First-principles data

[r2SCAN meta-GGA] LaAuS2 (Pbcm, No. 57), (100) surface: specific surface energy = 0.5 J m⁻²